Calculations on a regular Si-Si bond plus added chlorine in the near-interface region of SiO$_2$-covered Si(001) (model 2) (depth in Si = 1.9 Å, relative to interface 1) with TASK (remark: one site in one model; a metastable level in HSE06; the defect moves or rebonds away from this site; includes a wider rearrangement of the stack; a lower state of another sort isn't counted; the same calculation in HSE06 missed its lab check) yield an ε(+1/0) − E$_{VBM}$, Si of 0.81 eV.